Computed values

Mg3MnO4 (Pm-3m, #221)
functional: r²SCAN+U
density of states effective mass for electrons: 0.35 m₀
conduction-band effective DOS at room temperature: 5.2e+18 cm⁻³
E(next same-spin CB) − E(lowest CB): 1.67 eV
mh*: 3.8 m₀
mdh*: 20 m₀
effective density of states for holes at room temperature: 2.2e+21 cm⁻³

Cs2LaCu3F12 (R-3m)
functional: r2SCAN
magnetic moment: 0.22 μB per atom

Ga3NiRu2 (P4/mmm, #123)
functional: r2SCAN
N_3d(EF) of Ni in states/(eV·Ni atom): 0.38
N_4d(EF) of Ru in states/(eV·Ru atom): 0.96
N_4s(EF) of Ga in states/(eV·Ga atom): 0.012
N_4p(EF) of Ga in states/(eV·Ga atom): 0.12

Bi2La4Si (I-42d, #122)
functional: r²SCAN+rVV10
K0: 50 GPa

CuS2ScSrTe (Cmcm, #63)
functional: r²SCAN shifted to the HSE06 gap
theoretical energy difference ΔE (absorption onset minus band gap): 1.06 eV
energy at which direct absorption first reaches 10 per micrometre: 2.52 eV
direct optical absorption coefficient α at λ = 589 nm: 2.4 per μm
limiting efficiency of a 0.5-micrometre-thick solar cell based on the direct absorption spectrum: 17.7 %

CoSn2Ta6 (P-62m, #189)
functional: r2SCAN
magnetic moment: 0.00 μB per atom

ordered Zr0.5Ti0.5Sb0.5As0.5 (P-3m1, #164)
functional: r2SCAN
Ti NQCC (absolute value): 7.55 MHz
highest NQR transition frequency for Ti: 1.62 MHz
antimony electric field gradient (Vzz): -4.71 ×10²¹ V/m²
Sb-site field-gradient asymmetry parameter: 0.00
Sb NQCC (absolute value): 61.9 MHz
highest NQR transition frequency for Sb: 18.6 MHz

NH4FeCl4 (I41/a)
functional: r²SCAN+U+rVV10
effective mass of holes in the a–b plane: 5.8 m₀
effective hole mass along the crystallographic c axis: 17 m₀

Ba2S2Se2Si (P2_1/m, #11)
functional: r²SCAN+rVV10 shifted to the HSE06 gap
energy at which direct absorption first reaches 1 per micrometre: 4.03 eV
theoretical energy difference ΔE (absorption onset minus band gap): 0.32 eV
energy at which direct absorption first reaches 10 per micrometre: 4.33 eV
direct optical absorption coefficient α at λ = 589 nm: 0.00 per μm
limiting efficiency of a 0.5-micrometre-thick solar cell based on the direct absorption spectrum: 0.1 %

CeCs2S6Sc2 (C2/m, #12)
functional: r²SCAN+rVV10
effective hole mass parallel to a: 0.81 m₀
hole effective mass along the b axis: 1.1 m₀

Al8Sr (I4/mmm, #139)
functional: r2SCAN
E_form: 0.06 eV per atom

YBi3 (Pmm2)
functional: r²SCAN+rVV10
plasma frequency ωp: 2.04 eV
Fermi-surface rms average of vF: 8.16 ×10⁵ m/s
product of resistivity and mean free path: 108 ×10⁻¹⁶ Ω m²
ωp,min: 1.34 eV
plasma frequency along the direction where it is highest: 2.83 eV
resistivity scaling figure of merit ρλ for the best axis: 70.8 ×10⁻¹⁶ Ω m²

Br6CsKOs (C2, #5)
functional: r²SCAN+rVV10 shifted to the HSE06 gap
theoretical energy difference ΔE (absorption onset minus band gap): 0.02 eV
energy at which direct absorption first reaches 10 per micrometre: 2.47 eV
direct optical absorption coefficient α at λ = 589 nm: 0.38 per μm
limiting efficiency of a 0.5-micrometre-thick solar cell based on the direct absorption spectrum: 13.8 %

Br2C12F8N2 (P2_1/c, #14)
functional: r²SCAN+rVV10 shifted to the HSE06 gap
theoretical energy difference ΔE (absorption onset minus band gap): 0.09 eV
energy at which direct absorption first reaches 10 per micrometre: 3.08 eV
direct optical absorption coefficient α at λ = 589 nm: 0.00 per μm
limiting efficiency of a 0.5-micrometre-thick solar cell based on the direct absorption spectrum: 5.0 %

In2OSr6 (Fm-3m, #225)
functional: r2SCAN
K0: 28 GPa

Hf2NiPd3Al2 (P3m1)
functional: r2SCAN
E_form: -0.78 eV per atom